Computed values

NiTi11O24 (C2/m) by r2SCAN+U => shear modulus μ 117 GPa, Young's modulus 299 GPa